Calculated properties

When tetragonal SnTl2Ce [P4/mmm] is calculated with r2SCAN, the colour CIELAB (L*) is 85, the colour CIELAB (a*) is 0.00, the colour CIELAB (b*) is 5 and the colour CIELAB (C*) is 5.
When monoclinic C10H8BrS8 [C2/c] is calculated with r2SCAN+rVV10, the colour CIELAB (L*) is 43, the colour CIELAB (a*) is -3, the colour CIELAB (b*) is -7 and the colour CIELAB (C*) is 8.
When rhombohedral Al2Au4MgSr [R-3m] is calculated with r2SCAN, the colour CIELAB (L*) is 87, the colour CIELAB (a*) is 4, the colour CIELAB (b*) is 5 and the colour CIELAB (C*) is 6.
We ran r2SCAN on C15 ZrFe2 [Fd-3m] and found that its colour CIELAB (L*) is 81, its colour CIELAB (a*) is -3, its colour CIELAB (b*) is 5 and its colour CIELAB (C*) is 6.
When trigonal AlIn3Mg6 [P-3m1] is calculated with r2SCAN, the colour CIELAB (L*) is 94, the colour CIELAB (a*) is 0.00, the colour CIELAB (b*) is -1 and the colour CIELAB (C*) is 1.
We ran r2SCAN on orthorhombic Rh5Ba2Sb4 [Fmmm] and found that its colour CIELAB (L*) is 74, its colour CIELAB (a*) is 1, its colour CIELAB (b*) is 4 and its colour CIELAB (C*) is 4.
We ran r2SCAN on tetragonal ZrMg2Sc [P4/mmm] and found that its colour CIELAB (L*) is 83, its colour CIELAB (a*) is -1, its colour CIELAB (b*) is -1 and its colour CIELAB (C*) is 1.
When monoclinic Ga2In5Hf4 [P2/m] is calculated with r2SCAN, the colour CIELAB (L*) is 78, the colour CIELAB (a*) is 0.00, the colour CIELAB (b*) is 0.00 and the colour CIELAB (C*) is 0.00.